Calculated properties

[GGA-PBE] orthorhombic PbBi2O4 in No. 36, element: Bi: Bi EFG Vzz = -46.74 10²¹ V/m², EFG asymmetry parameter η at Bi = 0.44, ²⁰⁹Bi quadrupole coupling constant = 477 MHz, ν_NQR of the highest-frequency ²⁰⁹Bi line = 78.2 MHz